Calculated properties

formula, space group, method, result
tetragonal Ba2AuZn7, P-4m2, r2SCAN meta-GGA, Ba 5p orbital occupancy per atom 6.0; normalized first moment of the occupied Ba 5p projected density of states about EF -13.63 eV; Au 5d orbital occupancy per atom 9.8; normalized first moment of the occupied Au 5d projected density of states about EF -4.77 eV; Zn 3d orbital occupancy per atom 10; normalized first moment of the occupied Zn 3d projected density of states about EF -7.38 eV
Ti3PdZn2, P4mm, r2SCAN meta-GGA, "volume dependence of the magnetic moment, ∂ln m/∂ln V 3.68; hydrostatic bulk modulus 136 GPa"
orthorhombic SrC8, Fddd, r2SCAN meta-GGA, real part of the dielectric function at 633 nm -6.1; absorptive part ε2 of the complex permittivity for 633 nm light 2.9
rhombohedral SrLa2Ir9, R-3m, r2SCAN meta-GGA, E_f -0.5 eV atom⁻¹
monoclinic YAu2Sn2, P2_1/m, r2SCAN meta-GGA, N(EF) 0.28 per eV per atom
monoclinic Y6As2PS3, C2/m, r2SCAN meta-GGA, absorptive part of the interband relative permittivity at 0.5 eV 11; absorptive part of the interband relative permittivity at 0.75 eV 3.4; absorptive part of the interband relative permittivity at 1 eV 1.5; absorptive part of the interband relative permittivity at 1.25 eV 0.75; absorptive part of the interband relative permittivity at 1.5 eV 0.47; absorptive part of the interband relative permittivity at 2 eV 0.59
LiAlBr4, P-42c, r²SCAN+rVV10 shifted to the HSE06 gap, static refractive index n(0) 1.74; high-frequency relative permittivity 3.01; refractive index at 589 nm 1.76; double refraction at long wavelengths 0.002; birefringence (λ = 589 nm) 0.001; Abbe's number 38
monoclinic Sr2CaOsO6, P2_1/c, HSE06 hybrid DFT, calculated Eg (direct) 1.35 eV